We ran PBEsol ΔSCF on r2SCAN+rVV10 geometries on a Sb atom (in C4H10O2Sb; bonded to 2 O, and to O of the surface) of the adsorbed product of the step O-H* + Sb(OEt)3 → O-Sb(OEt)2* + EtOH on hydroxylated α-Al2O3(0001), with 15.3 bridging OH per nm² (coverage 0.73 per nm²) (remark: its lab check passed, but had no case like this; its calibration, in a metal, may not carry over; the product may have lower forms; less sure, as electrons probably drifted into a level that the hole pulls down) and found that its Sb 3d5/2 binding energy (referenced to the vacuum level of the adsorbate-free surface, calibrated to one measured line) is 534.20 eV.